Formula, Symmetry, System, Functional, Remark, "Equilibrium Ea for interstitial diffusion from the ground-state site, Ta-rich [eV]", "Equilibrium Ea for interstitial diffusion from the ground-state site, N-rich [eV]"
N3Ta4, I4/mmm, "Cu solute, an ordered alloy, rich limits set by the pure elements or spontaneous vacancies, ignoring other compounds", optB86b-vdW on r2SCAN geometries, not checked against measurements; this route is in doubt, 5.88, 6.68
NTa, P-6m2, "W solute, rich limits set by the pure elements or spontaneous vacancies, ignoring other compounds", optB86b-vdW on r2SCAN geometries, not checked against measurements, 14.29, 16.96